Computed values

With HSE06 on r2SCAN+rVV10 geometries, we obtain for tetragonal (P42/nmc) ZrO2 with Si on 6.25% of the cation sites and Ce on 6.25% of the cation sites (stress-free, one quasi-random Zr28Si2Ce2O64 cell) (remark: not checked against measurements) a calculated band gap (counting any defect levels) of 3.94 eV.
With r2SCAN, we obtain for an O vacancy plus F close to the interface between SiO2 and a polar face of Al0.25Ga0.75N (1.0 Å into the amorphous SiO2 from interface 1, the metal face, (0001), of Al0.25Ga0.75N against SiO2) (remark: one site in one model; shallow levels aren't counted) a stable charge with the Fermi level at the VBM of Al0.25Ga0.75N of 1 e and a stable charge with the Fermi level at the CBM of Al0.25Ga0.75N of -1 e.
Calculations on a Ga atom (bonded to 4 O; 3.72 Å from the defect) at interstitial H (charge +1; as a hydroxyl; nearest metals Ga at 2.4 Å, Zn at 2.6 Å, Zn at 2.6 Å, Ga at 2.6 Å and Zn at 2.7 Å) in Ga-Zn-O in the amorphous phase (Ga:Zn at. ratio 1:1) with HSE06 on r2SCAN geometries (remark: such values missed their lab check; a learned potential made the glass) yield a quadrupole coupling C_Q of ⁷¹Ga of -17.5 MHz.
Calculations on Sc-doped antipolar orthorhombic Pbca Hf0.5Zr0.5O2 with 12.5% Sc on the cation sites and 3.12% charge-compensating O vacancies on the O sites (clamped to the polar phase's (001) plane at -2% biaxial strain, in its own lowest orientation, one quasi-random Hf14Zr14Sc4O62 cell) with r2SCAN+rVV10 yield an effective coordination number of Sc of 6.4, a mean bond length of Sc of 2.134 Å, an effective coordination number of Hf of 6.7, a mean bond length of Hf of 2.122 Å, an effective coordination number of Zr of 6.5 and a mean bond length of Zr of 2.135 Å.
With HSE06-D3(BJ)//r2SCAN+rVV10, we obtain for the reaction Zn* + N2H4(g) → Zn(N2H4)* at a top Zn atom (originally bonded to 5 F) on ZnF2(110) (1.65 nm² cell) (remark: not checked against measurements) a reaction energy of the ligand's uptake of -2.11 eV.
Calculations on a C atom (bonded to 4 C) of intact adsorbed tBuCOOH on hydroxylated m-ZrO2(-111) at a bridging OH coverage of 4.5 nm⁻² (coverage 0.75 per nm²) with HSE06 ΔSCF on r2SCAN+rVV10 geometries (remark: not checked against measurements; at best metastable, as a reacted form is lower) yield a core-level C 1s binding-energy shift (relative to C bonded to 4 C in gaseous tBuCOOH) of -0.66 eV.
With TASK on r2SCAN geometries, we obtain for Zn2SnO4 (P4122) with Si at 1.5×10²¹ cm⁻³ on 6.25% of Zn sites (periodic array of neutral dopants, site beside 4 O, at the undoped r2SCAN lattice, site symmetry 2, no spin-orbit coupling) (remark: the same calculation in HSE06 missed its lab check; another form is close in energy, and other methods may prefer it) a calculated change in the band gap on doping (between the host-like band edges) of -0.211 eV.
Calculations on the aqueous cleavage of the Si-C bond of Si(OH)3-C6H5 (a cluster model of a low-k film, as made or after a plasma) by HF (3 further explicit waters, etchant at 1 mol/L, direct path with no adduct) with ωB97M-V/SMD//B3LYP-D4 (remark: this method missed its lab check) yield an electronic energy of the reactant complex relative to the separated reactants of -36.3 kJ/mol, an electronic energy of the first transition state relative to the separated reactants (H transfer) of 77.3 kJ/mol, an electronic energy of the intermediate relative to the separated reactants (with the bond whole) of 50.2 kJ/mol, an electronic energy of the second transition state relative to the separated reactants (Si-F forms and Si-C breaks) of 60.6 kJ/mol and an electronic energy of the product complex relative to the separated reactants of -158.8 kJ/mol.
Calculations on the reaction Si-O + H2S → Si-SH + H-O of one molecule with one Si-O bond in non-crystalline HfSiO4 (at one 1.6 Å bond picked for a low transition state, with the attacked Si bonded to 4 O, and the leaving O to 2 Si at an angle of 130° to the bond) with PBE0-D3(BJ) on r2SCAN+rVV10 geometries (remark: the same calculation in r2SCAN+rVV10 missed its lab check on reaction energies; a learned potential made the glass; the search is unsure in glasses with a metal; the molecule splits at another bond first; the attacked bond doesn't fully break) yield a reaction energy (from the free gas and the empty glass, negative if favourable) of -0.40 eV.
Calculations on the band of the C-H stretch of CH2 bonded to three Mo (the lower in wavenumber of 2 such; one mode per cell) at the reacting site after the step Me* → CH2* + H* (earlier: Me is adsorbed alone) on bare Mo(110) (1.1 nm² cell) with rev-vdW-DF2 (remark: such values missed their lab check in r2SCAN+rVV10; the product may have lower forms) yield a harmonic wavenumber of 2392 cm-1.
With r2SCAN molecular dynamics, we obtain for one impact of a neutral 50 eV Ar atom on (0001)-oriented beta-Si3N4 with 6.0 NH2 plus 6.0 NH per nm² of surface (incident along the normal, aimed at a point 0.1 Å from the highest Si atom, on a line that passes 0.52 Å from H 0.9 Å above the top and 0.98 Å from N at the top, slab at 0 K, depths below the host's highest atom, negative above it) (remark: one trajectory, not a mean) a depth of the projectile (at 29.3 fs) of -0.01 Å, a depth of the projectile (at 31.8 fs) of 0.17 Å, a depth of the projectile (at 60 fs) of 0.09 Å, a depth of the projectile (at 93.5 fs) of -1.10 Å, a depth of the projectile (at 124.1 fs) of -2.27 Å and a depth of the projectile (at 155.5 fs) of -3.48 Å.
With r2SCAN+rVV10, we obtain for the ligand transfer F* + SiHCl(CH3)2 → Cl* + SiHF(CH3)2, which hands Cl to a top Ga atom (originally bonded to 6 F) on GaF3(01-12) surface at a six-coordinate site (2.01 nm² cell) (remark: not checked against measurements) an energy of the most strongly bound state found (relative to the separated reactants) of -2.06 eV and a reaction energy (from the most strongly bound state found to the separated products) of 1.45 eV.
Calculations on a C atom (bonded to 2 H, O and C) of intact adsorbed EtOH on bare zinc-blende ZnS(110) (coverage 0.82 per nm²) with HSE06 ΔSCF on r2SCAN+rVV10 geometries (remark: not checked against measurements) yield a core-level C 1s binding-energy shift (relative to C bonded to 2 H, O and C in gaseous EtOH) of -0.30 eV.
Calculations on the band of the antisymmetric deformation of CH3 bonded to N (4 modes per cell) at the reacting site after the step SiMe3(NMe2) → SiMe3* + NMe2* on pristine Ge(100) in the p(2×2) asymmetric-dimer structure (1.3 nm² cell) with PBEsol (remark: not checked against measurements; the product may have lower forms; rough, from few k-points) yield an infrared intensity (per cell, summed over both in-plane directions) of 300 km/mol.
Calculations on the ligand transfer F* + SiBr4 → Br* + SiFBr3, which hands Br to a top Sc atom (originally bonded to 5 F) on fivefold site on the (100) surface of ScF3 (1.62 nm² cell) with r2SCAN+rVV10 (remark: not checked against measurements) yield an energy of the most strongly bound state found (relative to the separated reactants) of -1.40 eV and a reaction energy (from the most strongly bound state found to the separated products) of 0.82 eV.
With r2SCAN ΔSCF, we obtain for an O atom (neighbours Zn at 1.92 Å (which has 4 O), In at 2.06 Å (5 O), In at 2.18 Å (5 O), In at 2.59 Å (4 O); 3.6 Å from the defect) at an O vacancy (charge 0; the missing O was bonded to 2 In, 1 Ga and 1 Zn; nearest metals In at 1.7 Å, In at 1.9 Å, Zn at 2.6 Å, Ga at 3.2 Å and Ga at 3.3 Å) in non-crystalline In–Ga–Zn oxide with [In]:[Ga]:[Zn] = 5:1:3 (remark: not checked against measurements; a learned potential made the glass) a core-level O 1s binding-energy shift (relative to its element's mean in the defect-free film) of -0.45 eV.
Calculations on the reactant complex of the gas-phase protolysis MoO2(acac)2 + H2O2 → MoO2(acac)(OOH) + Hacac (singlet; Hacac: acetylacetone (enol), acac: acetylacetonate) with ωB97X-D3(BJ) yield a H-O distance (bond that the reaction forms) of 1.93 Å and a H-O Mayer bond order (bond that the reaction forms) of 0.04.
With rev-vdW-DF2, we obtain for the surface reaction CH3CCH3_ads → CH3CCH2_ads + H_ads on NiSi(010) terminated by both Ni and Si atoms (axis convention b < a < c) (remark: this method missed its lab check; the barrier may be too low, as DFT didn't follow the whole path) an activation barrier from the adsorbed reactant of 0.92 eV.
With HSE06 ΔSCF on r2SCAN+rVV10 geometries, we obtain for an In atom (bonded to 3 I, and to 3 O of the surface) of intact adsorbed InI3 on hydroxylated α-Al2O3(0001) termination with 15.3 μ-OH/nm² (coverage 0.73 per nm²) (remark: its lab check passed, but had no case like this; its calibration, in a metal, may not carry over) a core-level In 3d5/2 binding energy (from the vacuum level of the adsorbate-free surface, calibrated to one measured line) of 449.19 eV.
Calculations on the Si–Ta complex (Si_{Hf}–Ta_{Hf}) in HfZrO4 (hafnium zirconate) (space group Pc) (polar orthorhombic phase, Hf and Zr in alternate (001) planes, charge 0, spin 1/2, about C1 symmetry, nucleus: O with 1 Ta at 1.95 Å and 2 Zr at 2.03 to 2.11 Å, 1.95 Å from the atom with the most spin) with DD-PBE0 on HSE06 geometries (remark: this charge is never the stable one) yield an isotropic ¹⁷O hyperfine coupling a of 3.34 MHz, an axial ¹⁷O hyperfine coupling b (A∥ = a + 2b) of -2.03 MHz, a quadrupole coupling eQVzz/h of ¹⁷O of 1.50 MHz and a net spin on the atom (in its Voronoi cell) of 0.018 electrons.
Calculations on In-site Mn (Mn_{In}) in InAlP2 (space group P-4m2) with DD-RSH-CAM yield a distance from the Mn atom to its nearest neighbour, P (charge 0) of 2.49 Å, a displacement of the Mn atom from the lattice site (charge 0) of 0.03 Å, a distance from the Mn atom to its nearest neighbour, P (charge -1) of 2.50 Å and a displacement of the Mn atom from the lattice site (charge -1) of 0.01 Å.
With r2SCAN on HSE06 geometries, we obtain for Se on Si's site next to Zn on Si's site in diamond cubic Si (space group Fd-3m) (charge +1, spin 1/2, about Cs symmetry, nucleus: Si with 4 Si at 2.36 to 2.37 Å, 3.82 Å from the atom with the most spin, mean of 2 alike) (remark: probably depends on the cell's size) a net spin on the atom (in its Voronoi cell) of 0.026 electrons.
Calculations on the band of the Si-O stretch of O bonded to Hf and Si (mixed with the rock of CH3 bonded to C; one mode per cell) at the reacting site after the step O-HfCl3* + iPrOH → O-HfCl2(OiPr)* + HCl (earlier: HfCl4 binds at O-H and loses Cl as HCl) on α-cristobalite SiO2(101) surface with 4.9 single silanol groups per nm² (1.6 nm² cell) with r2SCAN+rVV10 (remark: the product may have lower forms) yield a mean length of the stretching bonds of 1.609 Å, a Cartesian force constant between the bond's two atoms (along the bond) of 25.5 eV/Å² and a share of the named motion in the band of 30 %.
Calculations on an O vacancy holding one H in amorphous In-Hf oxide (In:Hf = 5:1) (charge 0, with H bonded to In at 1.91 Å, Hf at 2.14 Å, and 2.32 Å from the nearest O) with r2SCAN (remark: a learned potential made the glass) yield a Bader charge of H of -0.52 e.
Calculations on an orthorhombic (Pca2_1) Hf0.5Zr0.5O2(001) ferroelectric capacitor with Mo(110) electrodes at zero bias (8 cation planes thick, ordered alloy, bcc Mo strained to fit the film, abrupt single-domain model, polarization counted from cubic fluorite, polarized from bottom to top, with one added O atom between cation planes 5 and 6 from the bottom, one per 79 Å², neutral cell, planes counted from the interface that the polarization points away from) with r2SCAN+rVV10 (remark: not checked against measurements; the added atom left the layer that it was put in; the defect may be spread over several sites) yield a density of states at the Fermi level in cation plane 7 of 0.0071 per eV per cation and a density of states at the Fermi level in cation plane 8 of 0.16 per eV per cation.
Calculations on the gas-phase protolysis Ti(OH)2F2 + H2O → Ti(OH)3F + HF with PW6B95-D3(BJ)//ωB97X-D3(BJ) (remark: the same calculation in ωB97M-V missed its lab check on transition metals' reaction enthalpies) yield a reaction enthalpy at 298 K of 45.8 kJ/mol.
With r2SCAN+rVV10, we obtain for the ligand transfer F* + B(CH3)3 → CH3* + BF(CH3)2, which hands CH3 to a top Mg atom (originally bonded to 5 F) on MgF2(110) (1.58 nm² cell) a zero-point correction to the activation barrier (from the adsorbed state) of -0.09 eV, a zero-point correction to the transition-state energy (relative to the separated reactants) of -0.07 eV and a zero-point correction to the adsorption energy before reaction of 0.02 eV.
With rev-vdW-DF2, we obtain for SiF3N(CH3)2* dissociation to SiF2N(CH3)2* + F* over Si-terminated HfSi(210) (lattice constants b < c < a) (remark: the barrier may be too low, as DFT didn't follow the whole path; DFT didn't follow the whole path) a Si-F distance in the transition state (breaking bond) of 2.37 Å, a magnitude of the transition state's imaginary frequency (rigid slab) of 56 cm-1, a net Bader charge on the adsorbate in the transition state of -1.00 e and a zero-point correction to the forward barrier of -0.03 eV.
Calculations on the band of the rock of CH3 bonded to N (mixed with the antisymmetric N-C stretch of CH3 bonded to N; the 3rd highest in wavenumber of 3 such; 2 modes per cell) at the reacting site before the step NMe2* → NMe* + CH3* (earlier: NMe2 is adsorbed alone) on clean Ru(0001) surface (1.0 nm² cell) with r2SCAN+rVV10 (remark: such values missed their lab check in r2SCAN+rVV10) yield a harmonic wavenumber of the band's lowest mode of 1039 cm-1 and a harmonic wavenumber of the band's highest mode of 1063 cm-1.
With PBEsol, we obtain for a 5-atom In cluster on bare distorted cubic TaN(100) (lowest heaped or upright form) (remark: a soft, vacancy-free slab, unlike the real crystal) a shortest In-In distance within the cluster of 2.90 Å, a shortest distance to a surface N atom of 2.43 Å, a net Bader charge on the cluster of 0.25 e, a net Hirshfeld spin moment on the cluster of 0.0 μB and an adhesion energy against the free cluster frozen in this shape (positive if bound) of 6.17 eV.
With PBEsol, we obtain for aluminum as a solute on the (111) face of Co (cobalt metal) (space group Fm-3m) (unreconstructed, with the B step (close-packed, with a triangular microfacet), on the vicinal (332) surface with terraces 11.3 Å wide, one Al per 7.3 Å of step) (remark: the same calculation in r2SCAN+rVV10 missed its lab check) a binding energy to the step (from its best terrace site to its best step site, positive if it gathers at steps) of 0.09 eV, a change in the step energy per length (on moving the Al from the terrace to the step) of -13 meV/Å, a log10 of the ratio of its best step site's occupancy to its best terrace site's (dilute Boltzmann estimate at 25 °C) of 1.6, a log10 of the ratio of its best step site's occupancy to its best terrace site's (dilute Boltzmann estimate at 200 °C) of 1.0 and a log10 of the ratio of its best step site's occupancy to its best terrace site's (dilute Boltzmann estimate at 400 °C) of 0.7.
Calculations on interstitial hydrogen in amorphous InGaZnO4 (168-atom sample no. 5) with HISS + transition-state theory with r2SCAN prefactors (remark: a learned potential made the glass; the activation energy is too high, to judge by measurements) yield a log10 of the defect's diffusivity in cm²/s (charge +1, at 100 °C) of -17.4 and a log10 of the defect's diffusivity in cm²/s (charge +1, at 200 °C) of -14.3.